First-principles data

With r²SCAN+rVV10, we obtain for NiLa₂Sb₄ (space group P-4m2) a shear modulus G of 25.8 GPa, a Young's modulus E of 69.0 GPa, a Poisson's ratio ν of 0.34 and a universal anisotropy of 2.0. Calculations on Y2Ni3GaGe4 (space group P-4m2) with DFT-r2SCAN yield a shear modulus G of 35.1 GPa, a Young's modulus E of 96.0 GPa and a universal anisotropy of 0.78. Calculations on RuCr₂Nb₃ (space group P4/mmm) with DFT-r2SCAN yield a shear modulus G of 63.9 GPa, a Young's modulus E of 174 GPa and a universal anisotropy of 1.7. With DFT-r2SCAN, we obtain for Ni₃MgB (space group Pm-3m) a shear modulus G of 72.2 GPa, a Young's modulus E of 189 GPa and a universal anisotropy of 1.5.